Crystal, System, Functional, Remark, Result
"overall W(s) deposition reaction from W(C6H6)2(g) and 3 H2(g), releasing C6H6(g) and 3 C2H4(g)", -, r²SCAN+rVV10//rev-vdW-DF2, "this method missed its lab check, putting depositions too far uphill", electronic reaction energy -2.00 eV; reaction free energy with each gas at 1 bar (200 °C) -2.21 eV; reaction free energy with each gas at 1 bar (300 °C) -2.34 eV; reaction free energy with each gas at 1 bar (400 °C) -2.46 eV
diamond (C), "Ir at a substitutional site, q = -1, n_def = 1 × 10²⁰ cm⁻³, no scattering by free carriers", PBEsol (partly with r²SCAN force constants) + T-matrix and Boltzmann transport, "the same calculation in r2SCAN missed its lab check on dopants that give free carriers; from a small supercell, whose images affect the defect strongly; the force constants are rough", mean phonon-defect scattering rate from the mass change alone (4 THz) 35 ns⁻¹; mean phonon-defect scattering rate from the mass change alone (6 THz) 1500 ns⁻¹; mean phonon-defect scattering rate from the mass change alone (8 THz) 190 ns⁻¹; mean phonon-defect scattering rate from the mass change alone (12 THz) 70 ns⁻¹; mean phonon-defect scattering rate from the mass change alone (16 THz) 54 ns⁻¹; mean phonon-defect scattering rate from the mass change alone (24 THz) 80 ns⁻¹